First-principles data

perovskite LaPdO3, r2SCAN-optimized geometry with lattice parameters c < a < b | hybrid DFT (HSE06) | ballistic-limit conductance per cross-sectional area, current crossing the (111) plane 0.398 ×10¹⁵ S/m²
vacuum-separated HfO$_{2}$ (001) slab containing 6 cation planes and constructed from the tetragonal structure (space group P42/nmc), reference cell for hkl: 3.6 × 3.6 × 5.2 Å, adsorbate loading per face: 2 H$_{2}$O per 25 Å² | r2SCAN+rVV10 (remark: not checked against measurements; the film left that phase as it relaxed, and what it became depends on the search; sensitive to the arrangement of H) | ⟨d(H$_{2}$O–cation)⟩ for H$_{2}$O bound to 1 cation (lower-vacuum-level surface) 2.40 Å | average Bader charge of H$_{2}$O bonded to 1 cation on the surface with the lower vacuum level 0.01 e
amorphous In-Ga-Zn-O (In:Ga:Zn = 2:1:3), In atom (bonded to 4 O and 1 H; to 5 O without the defect; 2.05 Å from the defect) at an O vacancy holding one H (charge -1; as H on metal; the missing O was bonded to 2 In, 1 Ga and 1 Zn; nearest metals In at 2.1 Å, Zn at 2.1 Å, Ga at 2.1 Å, In at 2.2 Å and Zn at 3.3 Å) | HSE06 on r2SCAN geometries (remark: such values missed their lab check, which had only other elements; a learned potential made the glass; metals trap two of the electrons, and in HSE06 such forms are almost never as stable as charge +1; includes a lasting rearrangement of the glass) | C_Q(¹¹⁵In) -354 MHz
Si–O bond cleavage in Si(OH)$_{3}$-OSiH$_{3}$ (a cluster model of SiO$_{2}$) by H$_{3}$PO$_{4}$ together with H$_{3}$O⁺ in aqueous solution, 3 extra explicit H2O, [preassociated etchant] = 1 M, associative alternative to the lowest-energy path found | ωB97M-V/C-PCM//B3LYP-D4 (remark: this method missed its lab check) | Gibbs free energy barrier at 25 °C (largest rise from the reactants or any preceding minimum) 75.0 kJ/mol
amorphous In-Ga-Zn-O (In:Ga:Zn = 2:2:1), Ga atom (neighbours O at 1.80, 1.85, 1.87 and 1.88 Å; nearest metal Zn at 3.02 Å), defect-free, melt-quenched sample 7 | r2SCAN ΔSCF (remark: not checked against measurements; a learned potential made the glass) | Ga 2p core-level binding energy shift relative to the Ga average in the defect-free film -0.48 eV
single S dopant replacing a host atom 2.2 Å under the Rh(111) surface | rev-vdW-DF2 (remark: this method missed its lab check on pure metals) | S_Rh defect formation energy with chemical potentials from gas-phase H$_{2}$S minus H$_{2}$ for S and the elemental solid for Rh 0.71 eV | segregation energy relative to the equivalent site 4.3 Å below the surface (negative if this site is favored) -0.31 eV
niobium–palladium neutral-atom pair in isolation, lowest state found, E(AB) − E(A) − E(B) | scalar-relativistic CCSD(T) (remark: not checked against measurements; less sure, as one determinant describes the pair poorly) | interatomic potential at 0.6 Å 1555.6 eV | interatomic potential at 1.1 Å 117.1 eV | interatomic potential at 2 Å -1.893 eV | interatomic potential at 2.2 Å -2.663 eV
amorphous In-Ga-Zn-O (In:Ga:Zn = 4:2:3), Zn atom (bonded to 4 O at 1.93 to 2.09 Å), defect-free, melt-quenched sample 4 | LAK on r2SCAN geometries (remark: such values missed their lab check; a learned potential made the glass) | ⁶⁷Zn NQCC (C_Q) 22.5 MHz
reaction Ta(N(CH3)2)5* → Ta(N(CH3)2)4* + N(CH3)2* on N-terminated ε-TaN(10-11) | RPBE//rev-vdW-DF2 (remark: no saddle, as the path falls straight to the products) | energy of the highest point on the proposed path relative to the gas-phase reactant 0.76 eV
ordered Si$_{0.5}$Ge$_{0.5}$ (F$\bar{4}$3m), recoiling Si atom, individual trajectory, 144-atom cell, T = 0 K, struck atom bound to 4 Ge atoms and given 15.7 eV of kinetic energy, directed about 3° from [111] and 3° from the direction of a bonding partner, Ge atom 2.4 Å forward along the recoil axis at a lateral offset of 0.1 Å | PBEsol on r2SCAN geometries (remark: not checked against measurements) | maximum potential energy along the trajectory relative to the perfect crystal 11.20 eV
monoclinic zirconium dioxide (P2$_{1}$/c), substitutional Ge impurity at the Zr site | hybrid DFT (HSE06) | nearest-neighbor Ge-O distance (charge state +2) 1.84 Å | displacement of Ge from the lattice site in charge state +2 0.46 Å | nearest-neighbor Ge-O distance (charge state 0) 1.86 Å | displacement of Ge from the lattice site in charge state 0 0.21 Å | nearest-neighbor Ge-O distance (charge state -2) 1.94 Å | displacement of Ge from the lattice site in charge state -2 0.30 Å
elementary step Ti(CH$_{2}$)* → Ti* + CH$_{2}$* on the Al-terminated Al$_{3}$Ti(110) slab | RPBE//rev-vdW-DF2 (remark: the program warned about an electronic state) | E$_{TS}$ − E$_{IS}$, with the adsorbed reactant as initial state 0.73 eV
CH3F adsorbed on Mo/Si-terminated tetragonal MoSi2(110) | detailed balance with unit sticking on optB88-vdW//rev-vdW-DF2 (remark: the same calculation in rev-vdW-DF2 missed its lab check on binding energies) | log10(k$_{des}$/s⁻¹) at 200 °C 10.6 | log10(k$_{des}$/s⁻¹) at 300 °C 11.3 | log10(k$_{des}$/s⁻¹) at 400 °C 11.7
gaseous Hf(MeCp)(NMe2)3⁺, doublet, cation of: tris(dimethylamido)(methylcyclopentadienyl)hafnium | ωB97X-D3(BJ) | θ$_{min}$(N–Hf–N) 102 deg | largest ∠N–Hf–N 110 deg
Pca2₁ HfO$_{2}$ with 12.5% Tm on cation sites, compensated by vacancies on 3.12% of O sites, unstressed, disorder represented by a single Hf$_{28}$Tm$_{4}$O$_{62}$ quasirandom cell | r2SCAN+rVV10 (remark: not checked against measurements) | Hill average of the bulk modulus, K$_{H}$ 215 GPa | shear modulus (Voigt–Reuss–Hill average) 95 GPa
H atom transfer from adsorbed Si$_{3}$H$_{8}$ to the Si-terminated C54-TiSi$_{2}$(111) surface, leaving SiH$_{3}$SiHSiH$_{3}$* | rev-vdW-DF2 (remark: it probably has a faster way to split) | Si–H distance in the transition state, breaking bond 2.39 Å | modulus of the imaginary harmonic frequency of the transition structure on a rigid slab 20 1/cm | net charge on the adsorbate at the saddle point (Bader partitioning) -0.67 e | ZPE correction to E$_{a}$,fwd 0.01 eV
Si(100)-(2×1):Cl with one Cl on each dimer atom, etch step (*Ge)SiCl3 + *Ge-Cl → *Ge-*Ge + SiCl4(g) (SiCl4 leaving, with a neighbour's Cl; once the site has reacted with 2 Cl2; Ge in place of three of the site's Si neighbours), 1.18 nm² supercell | rev-vdW-DF2//r2SCAN+rVV10 (remark: r2SCAN+rVV10 missed its lab check on barriers; includes the strain of a crowded layer; other bonds change too) | transition-state energy relative to the adsorbed products 1.49 eV
IGZO (P2/m), Ga–N defect pair (Ga$_{\mathrm{Zn}}$–N$_{\mathrm{O}}$), row-ordered Ga/Zn, q = +1, S = 1/2, O site coordinated by 2 Ga and 2 Zn (mean distance 2.03 Å), approximately Cs symmetry | hybrid DFT (HSE06) | total spin population on the Ga atoms -0.02 electrons | total spin population on the In atoms 0.00 electrons | total spin population on the N atoms 0.85 electrons | total spin population on the O atoms 0.16 electrons | total spin population on the Zn atoms 0.02 electrons
amorphous InGaO_x (In/Ga = 3/1), O atom (bonded to 3 In; 3.36 Å from the defect) at interstitial H (charge -1; as H on metal; nearest metals In at 1.9 Å, In at 2.0 Å, In at 3.2 Å, In at 3.4 Å and In at 3.5 Å) | DFT (r2SCAN) (remark: not checked against measurements; a learned potential made the glass; usually not the lowest form at this charge; without the cell's charged background, about 0.2 eV higher per unit of positive charge; with the core hole its sign may differ) | O 1s XPS binding energy shift (initial-state approximation) referenced to the mean of all O sites in the defect-free film -0.23 eV | initial-state chemical shift of the O 1s XPS binding energy from the same atom's defect-free value -0.02 eV
gas-phase reaction Ni(tfac)2 → Ni(tfac) + tfac, tfac: trifluoroacetylacetonato | PBE0-D3(BJ) (remark: not checked against measurements; a ground state's spin is unsure) | reaction enthalpy for bond cleavage at 298 K 363.8 kJ/mol | ΔrS(298 K, 1 bar) 234 J/(mol K)
amorphous WO$_{3}$ with an OH density of 4.1 nm⁻², as a model of native W oxide, reaction OH* + BuPO3H2 → O2P(OH)Bu* + H2O (BuPO3H2 = butylphosphonic acid), 1.46 nm² surface unit cell, gas-phase pressure of 10 Pa | transition-state theory on rev-vdW-DF2//r2SCAN+rVV10 (remark: this method missed its lab check on sticking probabilities; an upper limit; from a constrained structure, not a true saddle; one patch of a glass that a learned potential made; with estimated vibrations) | Arrhenius activation energy for reaction from the adsorbed state (250 °C) 1.13 eV | decadic logarithm of the rate coefficient in s⁻¹ for reaction out of the adsorbed state at 250 °C 1.1 | log10 of the reaction probability at 250 °C -3.7
O vacancy with added 2 H near the interface of HfO2 on Si(001), 0.3 Å into the amorphous HfO2 from interface 1, the upper (001) face of Si against HfO2 | DFT (r2SCAN) (remark: one site in one model; the defect moves or rebonds away from this site; a nearby site is lower; not checked against measurements) | total binding energy with respect to 2 isolated H atoms (positive = stable), with the charge state held at 0 5.23 eV | binding energy (positive if bound) relative to 2 free H atoms (Fermi level at mid-gap of Si) 5.23 eV | binding energy (positive if bound) relative to 2 free H atoms (Fermi level at the CBM of Si) 5.23 eV
molybdenum (Im$\bar{3}$m), Ag on Mo's site at the top of the slip by 1/2[1-11] on (110) | RPBE on r2SCAN geometries (remark: not checked against measurements) | segregation energy at the site closest to the fault plane (negative = bound) -0.802 eV
gas-phase reaction GaF3(AsH3) → GaF3 + AsH3 | PBE0-D3(BJ) | reactant Ga-As distance to the leaving group 2.570 Å | Σ(Wiberg-Mayer bond orders) to the leaving ligand 0.52 | reciprocal of the compliance constant of the bond that breaks 64 N/m | q$_{Bader}$(LG), reactant (LG = leaving group) 0.22 e | electronic dissociation energy to unrelaxed fragments 111 kJ/mol
Zr$_{5}$Sn$_{3}$N (P6$_{3}$/mcm), relaxed using the r2SCAN functional | HSE06 + Boltzmann transport with a constant mean free path (remark: not checked against measurements) | three-axis-averaged transverse orbital Δρ/ρ(0) at Bℓ = 100 T nm (ℓ the mean free path) 4.2 % | three-axis-averaged transverse orbital Δρ/ρ(0) at Bℓ = 1000 T nm (ℓ the mean free path) 110 % | three-axis-averaged longitudinal orbital magnetoresistance at Bλ = 100 T·nm 1.7 % | three-axis-averaged longitudinal orbital magnetoresistance at Bλ = 1000 T·nm 23 %
electron-impact cracking of Sb(SH)$_{3}$ gas to Sb(SH)$_{2}$⁺ + SH + 2e⁻ | ωB97M-V//ωB97X-D3(BJ) (remark: not checked against measurements) | thermodynamic threshold (T = 0 K) 9.84 eV
adsorbed CH$_{3}$CH(CH$_{3}$)CH$_{3}$ on N/Ti-terminated TiN(100) | detailed balance with unit sticking on rev-vdW-DF2 (remark: this method missed its lab check on binding energies) | log10(k$_{des}$/s⁻¹) at 200 °C 11.3 | log10(k$_{des}$/s⁻¹) at 300 °C 11.9 | log10(k$_{des}$/s⁻¹) at 400 °C 12.3
the gas-phase dissociative ionization e⁻ + Y(EtCp)2 → Y(EtCp)⁺ (rearranged) + EtCp + 2 e⁻ | PBE0-D3(BJ)//ωB97X-D3(BJ) (remark: not checked against measurements) | thermodynamic threshold (T = 0 K) 9.21 eV
amorphous In-Ga-Zn-O (In:Ga:Zn = 2:1:1), Ga atom (neighbours O at 1.81, 1.86 and 1.97 Å; H at 1.56 Å; nearest metal Zn at 2.87 Å; 1.56 Å from the defect) at an O vacancy holding two H (charge 0; as two H on metals; the missing O was bonded to 2 Ga and 1 Zn; nearest metals Ga at 1.9 Å, Zn at 1.9 Å, Ga at 2.2 Å, Ga at 2.8 Å and In at 3.6 Å) | DFT (r2SCAN) (remark: not checked against measurements; a learned potential made the glass; includes a lasting rearrangement of the glass; with the core hole its sign may differ) | Ga 1s XPS binding energy shift (initial-state approximation) referenced to the mean of all Ga sites in the defect-free film 0.46 eV | initial-state chemical shift of the Ga 1s XPS binding energy from the same atom's defect-free value 0.17 eV
Li2AuTl (F-43m), r2SCAN structure | DFT (r2SCAN) (remark: the lattice has imaginary phonons at 295 K in one or more functionals) | average Fermi velocity 11.0 ×10⁵ m/s
the Σ57 (774)[1-10] symmetric tilt grain boundary in bcc W | DFT (r2SCAN) (remark: this method missed its lab check) | γ$_{GB}$ 2.937 J/m² | V$_{xs}$/A 0.30 Å
zirconium–cadmium neutral-atom pair in isolation, lowest-energy electronic state found | scalar-relativistic r2SCAN | highest occupied orbital eigenvalue ε$_{H}$ at 0.7 Å -3.71 eV | highest occupied orbital eigenvalue ε$_{H}$ at 0.8 Å -3.12 eV | highest occupied orbital eigenvalue ε$_{H}$ at 0.9 Å -3.23 eV | highest occupied orbital eigenvalue ε$_{H}$ at 1 Å -3.52 eV | highest occupied orbital eigenvalue ε$_{H}$ at 1.1 Å -3.76 eV | highest occupied orbital eigenvalue ε$_{H}$ at 1.2 Å -3.87 eV